Calculated properties

r²SCAN+rVV10 predicts that B3 C1 Hf3 in Cmcm, orthorhombic has a net magnetic moment μ of 0.00 μ_B/atom.
r²SCANh predicts that Mg7CdAl16Ge8N32 in I-42m has a net magnetic moment μ of 0.00 μ_B/atom.
HSE06 predicts that Ba1 Ge1 O4 Pb1 in P2₁2₁2₁, orthorhombic has a net magnetic moment μ of 0.00 μ_B/atom.
r2SCAN gives ScMoO4 in Pbcn a net magnetic moment μ of 0.00 μ_B/atom.
r2SCAN predicts that Tm3InN in Pm-3m (remark: 4f moments left out) has a net magnetic moment μ of 0.00 μ_B/atom.
r²SCAN+rVV10 gives Cu1 In1 Ti2 in I4/mmm, tetragonal a net magnetic moment μ of 0.00 μ_B/atom.
r2SCAN gives Er3 Ga1 S6 in Pnnm, orthorhombic (remark: 4f moments left out) a net magnetic moment μ of 0.00 μ_B/atom.
r2SCAN predicts that Ag2 Au1 Sr1 in I4/mmm, tetragonal has a net magnetic moment μ of 0.00 μ_B/atom.